isolated Hf adatom on Pd(111) at an A step (square microfacet) by transition-state theory on RPBE with PBEsol's prefactor (remark: the same calculation in r2SCAN+rVV10 missed its lab check on barriers; the adatom is metastable, as it's lower once it enters or rearranges the surface; the slab's magnetism may be an artefact) → hop frequency per pathway along the bottom of the step at 25 °C 170 s⁻¹, hop frequency per pathway along the bottom of the step at 100 °C 19000 s⁻¹, hop frequency per pathway along the bottom of the step at 250 °C 4.1e+06 s⁻¹, hop frequency per pathway along the bottom of the step at 400 °C 8.1e+07 s⁻¹
isolated V adatom at a close-packed step of the V(110) surface by transition-state theory on RPBE with PBEsol's prefactor (remark: the same calculation in r2SCAN+rVV10 missed its lab check on barriers; functionals disagree on its spin) → hop frequency per pathway along the bottom of the step at 25 °C 1.1e+09 s⁻¹, hop frequency per pathway along the bottom of the step at 100 °C 5.6e+09 s⁻¹, hop frequency per pathway along the bottom of the step at 250 °C 3.4e+10 s⁻¹, hop frequency per pathway along the bottom of the step at 400 °C 9.4e+10 s⁻¹
isolated In adatom on Ru(0001) at an A step (square microfacet) by transition-state theory on r2SCAN+rVV10 with PBEsol's prefactor (remark: this method missed its lab check on barriers; the slab's magnetism may be an artefact) → hop frequency per pathway along the bottom of the step at 25 °C 350000 s⁻¹, hop frequency per pathway along the bottom of the step at 100 °C 8.3e+06 s⁻¹, hop frequency per pathway along the bottom of the step at 250 °C 3.1e+08 s⁻¹, hop frequency per pathway along the bottom of the step at 400 °C 2.3e+09 s⁻¹
isolated Au adatom on Ir(111) at an A step (square microfacet) by transition-state theory on PBEsol with r2SCAN+rVV10's prefactor (remark: the same calculation in r2SCAN+rVV10 missed its lab check on barriers) → hop frequency per pathway along the bottom of the step at 25 °C 1100 s⁻¹, hop frequency per pathway along the bottom of the step at 100 °C 88000 s⁻¹, hop frequency per pathway along the bottom of the step at 250 °C 1.3e+07 s⁻¹, hop frequency per pathway along the bottom of the step at 400 °C 2e+08 s⁻¹
a single Bi adatom at a B step (with a triangular microfacet) of Zn(0001) by transition-state theory on PBEsol with r2SCAN+rVV10's prefactor (remark: the same calculation in r2SCAN+rVV10 missed its lab check on barriers; the adatom is metastable, as it's lower once it enters or rearranges the surface) → hop frequency per pathway along the bottom of the step at 25 °C 4.4e+06 s⁻¹, hop frequency per pathway along the bottom of the step at 100 °C 5.6e+07 s⁻¹, hop frequency per pathway along the bottom of the step at 250 °C 1e+09 s⁻¹, hop frequency per pathway along the bottom of the step at 400 °C 5e+09 s⁻¹
single Mg adatom at a close-packed step of Ni(100) by transition-state theory on RPBE (remark: the same calculation in r2SCAN+rVV10 missed its lab check on barriers) → hop frequency per pathway along the bottom of the step at 25 °C 1.8e+09 s⁻¹, hop frequency per pathway along the bottom of the step at 100 °C 8.2e+09 s⁻¹, hop frequency per pathway along the bottom of the step at 250 °C 4.7e+10 s⁻¹, hop frequency per pathway along the bottom of the step at 400 °C 1.2e+11 s⁻¹
single palladium adatom at the B-type step edge, with its triangular microfacet, on titanium (0001) by transition-state theory on RPBE with PBEsol's prefactor (remark: the same calculation in r2SCAN+rVV10 missed its lab check on barriers; only a scale, as the barrier is under 3 kT) → hop frequency per pathway along the bottom of the step at 250 °C 1.1e+11 s⁻¹, hop frequency per pathway along the bottom of the step at 400 °C 1.9e+11 s⁻¹
single palladium adatom at the B-type step edge, with its triangular microfacet, on rhodium (111) by transition-state theory on PBEsol (remark: the same calculation in r2SCAN+rVV10 missed its lab check on barriers) → hop frequency per pathway along the bottom of the step at 25 °C 51 s⁻¹, hop frequency per pathway along the bottom of the step at 100 °C 6800 s⁻¹, hop frequency per pathway along the bottom of the step at 250 °C 1.8e+06 s⁻¹, hop frequency per pathway along the bottom of the step at 400 °C 3.9e+07 s⁻¹
isolated Rh adatom on Ag(111) at an A step (square microfacet) by transition-state theory on RPBE with r2SCAN+rVV10's prefactor (remark: the same calculation in r2SCAN+rVV10 missed its lab check on barriers; the adatom is metastable, as it's lower once it enters or rearranges the surface) → hop frequency per pathway along the bottom of the step at 25 °C 8600 s⁻¹, hop frequency per pathway along the bottom of the step at 100 °C 470000 s⁻¹, hop frequency per pathway along the bottom of the step at 250 °C 4.6e+07 s⁻¹, hop frequency per pathway along the bottom of the step at 400 °C 5.8e+08 s⁻¹